Calculated properties

| Formula | Symmetry | Functional | Result | measured |
|---|---|---|---|---|
| monoclinic CsPbPuS3 (cesium lead plutonium sulfide) | P21/m, #11 | r2SCAN+rVV10 | effective density of states for holes at T = 300 K 8.1e+19 cm^-3; spacing between the uppermost valence band and the next one of like spin 0.19 eV; depth of the opposite-spin valence-band top below the VBM 1.53 eV | - |
| cubic Mn-Ta-Ga compound Mn2TaGa | Fm-3m, #225 | r²SCAN | PDOS(E_F) of manganese 3d orbitals per eV per atom of Mn 0.81; PDOS(E_F) of tantalum 5d orbitals per eV per atom of Ta 0.53; PDOS(E_F) of gallium 4s orbitals per eV per atom of Ga 0.021; PDOS(E_F) of gallium 4p orbitals per eV per atom of Ga 0.25 | - |
| orthorhombic KBa2UO5 (potassium barium uranium oxide) | Immm, #71 | r2SCAN+U | avg. Bader vol. (K) 23.0 Å³; avg. Bader vol. (Ba) 26.0 Å³; avg. Bader vol. (U) 15.2 Å³; avg. Bader vol. (O) 17.4 Å³ | - |
| hexagonal MoO3 (molybdenum trioxide) | P63, #173 | r²SCAN | rigidity modulus 52.5 GPa; Young modulus 129 GPa; ν 0.23; crystallographic density D_x 4.89 g/cm³; bulk modulus B 77.7 GPa; universal anisotropy factor A_U 0.21 | MoO3 (molybdite, orthorhombic, Pnma): density = 4.692 g/cm³ (294 K) |
| orthorhombic Sr-Pd-In compound SrPd6In6 | Immm, #71 | r²SCAN | Pd 4d orbital occupancy per atom 9.3; occupied Pd 4d band centre relative to E_F -3.06 eV; In 5s orbital occupancy per atom 1.2; occupied In 5s band centre relative to E_F -5.57 eV; In 5p orbital occupancy per atom 2.0; occupied In 5p band centre relative to E_F -3.19 eV | - |
| orthorhombic Ca2AuGe3 (calcium gold germanide) | Fmmm, #69 | r²SCAN | formation enthalpy -0.67 eV atom⁻¹ | - |
| monoclinic Sc-Pt-Sn compound Sc2Pt2Sn | C2/c, #15 | r²SCAN | reflectance at a wavelength of 450 nm 43 %; reflectance at a wavelength of 550 nm 48 %; reflectance at a wavelength of 633 nm 53 %; reflectance at a wavelength of 650 nm 53 % | - |
| Sr2Pt | P-62m | r²SCAN | formation enthalpy -0.66 eV atom⁻¹ | - |